| Formula | Symmetry | Case | Functional | Remark | Result |
|---|---|---|---|---|---|
| SrGaAl | P-6m2 | - | PW91 | - | density of states N(E) averaged over approximately E_F ± 0.2 eV 0.531 states/eV per atom; average Fermi velocity 4.668 10⁵ m/s |
| (11-20) hexagonal WN surface | P-6m2, no. 187 | t_film = 8.5 Å | rev-vdW-DF2 | - | density of states N(E) averaged over approximately E_F ± 0.2 eV 0.533 states/eV per atom |
| CrMn3Te4 | P-3m1 | (10-10) surface, 10.7 Å film | DFT (PBEsol) | not the ground state; doubtful | density of states N(E) averaged over approximately E_F ± 0.2 eV 0.720 states/eV per atom; spin polarisation of the electronic states near the Fermi level -3.19 % |
| SnVH | P-6m2, no. 187 | - | DFT (PBEsol) | - | density of states N(E) averaged over approximately E_F ± 0.2 eV 0.780 states/eV per atom; average Fermi velocity 2.646 10⁵ m/s; arithmetic mean of the Voigt and Reuss shear moduli 70.53 GPa; Hill-averaged Young's modulus 180.1 GPa; single-crystal elastic constant C11 207.6 GPa; single-crystal elastic constant C12 78.67 GPa |
| ZnLiN | - | slab model of the (110) surface, t ≈ 10 Å, outermost Li atoms replaced with Cu | DFT (PBEsol) | - | density of states N(E) averaged over approximately E_F ± 0.2 eV 0.048 states/eV per atom |
| (101) FeMn surface | P4/mmm, no. 123 | t_film = 11.9 Å | WC | doubtful | density of states N(E) averaged over approximately E_F ± 0.2 eV 1.323 states/eV per atom |
| CoAl4 | I4/m | - | DFT (PBEsol) | - | density of states N(E) averaged over approximately E_F ± 0.2 eV 0.468 states/eV per atom |
| (110) PtSn4-type Sn4Ir surface | - | t_film = 11.3 Å | DFT (PBE) | - | density of states N(E) averaged over approximately E_F ± 0.2 eV 0.399 states/eV per atom |